Computed values

With HSE06, we obtain for a hafnium-for-aluminum substitution neighboring a hafnium-for-aluminum substitution in AlN (charge 0, spin 1, about Cs symmetry, nucleus: Al with 4 N at 1.88 to 1.89 Å, 3.27 Å from the atom with the most spin, mean of 2 alike) (remark: the ground state is unsure) a quadrupole coupling eQVzz/h of ²⁷Al of 1.67 MHz, a field-gradient asymmetry η of 0.44, a net spin on the atom (in its Voronoi cell) of 0.008 electrons, a net s spin on the atom (in its PAW sphere) of 0.002 electrons, a net p spin on the atom (in its PAW sphere) of 0.003 electrons and a net d spin on the atom (in its PAW sphere) of 0.001 electrons.
With rev-vdW-DF2, we obtain for AlH3(N(CH3)3) adsorbed on RhAl(110) terminated by both Al and Rh, precovered with 3.0 CH2CHCH2 per square nanometre (periodic surface cell of 1.01 square nanometres) (remark: this method missed its lab check on clean surfaces) an adsorption energy (negative if bound) of -2.32 eV.
With RPBE on rescaled r2SCAN geometries, we obtain for boron at an interstitial site in Nb in Im-3m (most favorable B site, 6-fold coordinated by Nb, μ_B = μ(α-rhombohedral B)) (remark: the same calculation in r2SCAN missed its lab check on heats of solution) a solution energy (without zero-point energy) of 0.01 eV.
With r2SCAN+rVV10 on rescaled r2SCAN geometries, we obtain for the V_Co–O complex in CoSi2 in Fm-3m (O at a site neighboring 2 Si) (remark: not checked against measurements) a binding energy of interstitial O to the vacancy (positive if they attract, without zero-point energy) of 1.20 eV and a binding energy of interstitial O to the vacancy (positive if they attract, with zero-point energy from r2SCAN) of 1.20 eV.
With transition-state theory with Eckart tunneling on PW6B95-D3(BJ)//ωB97X-D3(BJ), we obtain for the gas-phase reaction Hf(CH3O)(MeCp)2(CH3) + cyclo[NHSiH2NHSiH2] → Hf(NHSiH2NHSiH2(cyclo[C(CH3)CHCHCHCH]))(CH3O)(MeCp)(CH3) (second reactant: a molecular model of a silazane ring of two Si; surface modeled: silicon nitride) (remark: not checked against measurements; another of the model's groups binds in the highest saddle, which may lie too low; a structure keeps a stray imaginary mode; part of the path wasn't followed, so the barrier may be higher) a log10 of the rate constant in cm³ molecule⁻¹ s⁻¹ (100 °C, high-pressure limit) of -27.9, a log10 of the rate constant in cm³ molecule⁻¹ s⁻¹ (200 °C, high-pressure limit) of -25.4, a log10 of the rate constant in cm³ molecule⁻¹ s⁻¹ (300 °C, high-pressure limit) of -23.8 and a log10 of the rate constant in cm³ molecule⁻¹ s⁻¹ (400 °C, high-pressure limit) of -22.7.
With PBEsol, we obtain for the band of the symmetric N-H stretch of weakly hydrogen-bonded NH2 bonded to Si (3 modes per cell) at the reacting site before the step N-H* + Ru(EtCp)(dmpd) → N-Ru(EtCp)* + Hdmpd (dmpd = 2,4-dimethylpentadienyl) on β-Si3N4(0001) functionalized with NH2 at 6.0/nm² and NH at 6.0/nm² (slab model with a cell area of 1.5 nm²) a mean length of the stretching bonds of 1.023 Å.
With ωB97M-V/SMD//B3LYP-D4, we obtain for the aqueous cleavage of the Zn-O bond of Zn(OH)(H2O)2-OGa(OH)2(H2O) (a cluster model of an oxide of In, Ga, Zn or Sn, such as IGZO or ITO) by HF2⁻ (3 further explicit waters, etchant at 1 mol/L, a path on which the metal first binds the new group) (remark: this method missed its lab check; includes the metal's uptake of water; the metal may hold too few waters; forms with a further bridge, which can be much lower, were left out) an electronic energy of the second intermediate relative to the separated reactants (with the bond whole and a new group other than water on the metal) of -111.0 kJ/mol and an electronic energy of the third transition state relative to the separated reactants (Zn-O breaks) of -94.8 kJ/mol.
With HSE06-D3(BJ)//r2SCAN+rVV10, we obtain for the etch step (*Ge)Si(OH)3 + HF(g) + H2O(g) → *GeH + H2O(g) + SiF(OH)3(g) (HF breaking the last Si-Ge back bond, with H2O as the proton's relay) on (111)-oriented germanium in which every top surface atom carries one H atom (lateral cell size: 1.25 nm²) (remark: not checked against measurements) a co-adsorption energy of both molecules before reaction (negative if bound) of -1.03 eV, a reaction energy (from the separated reactants to the separated products) of -0.90 eV, a reaction energy (from the separated reactants to the adsorbed products, before desorption) of -1.59 eV and a desorption energy of both gaseous products of 0.69 eV.